Calculated properties

* Ba-Ir-Pt compound Ba6IrPt2 (R-3, no. 148): r²SCAN R(450 nm) 28 %, R(550 nm) 36 %, R(633 nm) 42 %, R(650 nm) 43 %
* Ta-Pd-Au compound TaPd6Au5 (Cmmm, no. 65): r²SCAN R(450 nm) 60 %, R(550 nm) 65 %, R(633 nm) 62 %, R(650 nm) 62 %
* Mg-Pd-Ag compound Mg3PdAg (Cmcm, no. 63): r²SCAN R(450 nm) 65 %, R(550 nm) 65 %, R(633 nm) 66 %, R(650 nm) 69 %
* scandium gallium oxide Sc3GaO (Pm-3m, no. 221): r²SCAN R(450 nm) 55 %, R(550 nm) 53 %, R(633 nm) 54 %, R(650 nm) 58 %
* ordered HfGa0.5Al0.5 (P21/m, no. 11): r²SCAN R(450 nm) 44 %, R(550 nm) 47 %, R(633 nm) 49 %, R(650 nm) 49 %
* La-Pd-In compound LaPd2In (Pmma, no. 51): r²SCAN R(450 nm) 46 %, R(550 nm) 51 %, R(633 nm) 54 %, R(650 nm) 54 %
* La-Ag-Al compound LaAgAl2 (R-3m, no. 166): r²SCAN R(450 nm) 60 %, R(550 nm) 60 %, R(633 nm) 61 %, R(650 nm) 61 %
* Eu-Au-In compound EuAuIn2 (Cmcm, no. 63): r²SCAN R(450 nm) 58 %, R(550 nm) 58 %, R(633 nm) 56 %, R(650 nm) 55 %